Calculated properties

| crystal | system | method | remark | result |
|---|---|---|---|---|
| aqueous-phase germanium–silicon bond oxidation of GeH(OH)₂-SiH₃ (a model cluster for SiGe) with H₂O₂ as the oxidant and F⁻ present | 3 further explicit waters, etchant at 1 mol/L, its parts already together, multistep oxidation | ωB97M-V/C-PCM//B3LYP-D4 | this method missed its lab check | Gibbs energy of the fifth transition state relative to the separated reactants (Ge-O forms, O-O breaks and 2 H transfers, 25 °C) 46.9 kJ/mol; ΔG of the product complex vs. separated reactants (25 °C) -452.6 kJ/mol |
| SiH(NH₂)₂-H + H₂O₂ in water, oxidation at the Si-H bond (cluster model of hydrogen-rich nitride or polysilazane) | 3 further explicit waters, etchant at 1 mol/L, multistep oxidation | ωB97M-V/C-PCM//B3LYP-D4 | this method missed its lab check; probably too high, as this functional overestimates saddles with a long O-O bond | Gibbs energy of the fifth transition state relative to the separated reactants (H-O forms, Si-H breaks and O-O breaks, 25 °C) 21.8 kJ/mol |